Simulation summary

Formula; Case; Functional; Remark; Result
Cl-covered Si(110); "reaction P(SiH3)3(g) + Cl* → P(SiH3)2* + SiH3Cl(g) (exchange with a surface group; the two bonds swap partners) at a surface Si atom, 1.25 nm² cell"; HSE06-D3(BJ)//r²SCAN+rVV10; "not checked against measurements; includes the strain of a crowded layer; the saddle may be that of another motion"; "forward reaction barrier from the adsorbed state 3.34 eV; relative energy of the transition state (zero = separated reactants) 2.85 eV; activation energy of the reverse reaction starting from the adsorbed products 2.70 eV; effective energy barrier including the desorption step (largest climb from any state to any later state) 3.34 eV"
OH-terminated SiO2(101) (α-cristobalite, single silanols, 4.9 OH nm⁻²); etch step (*O)3Si(OH) + H2O(g) + NH3(g) → (*O)2Si(OH)2 + *OH + NH3(g) (H2O breaking the Si-O back bond, with NH3 as the proton's relay), 1.63 nm² cell; RPBE//r²SCAN+rVV10; r2SCAN+rVV10 missed its lab check on barriers; "ΔE‡ relative to the adsorbed reactants 1.48 eV; transition state energy ETS referenced to the free reactants 0.90 eV; reverse barrier height measured from the adsorbed product state 0.23 eV"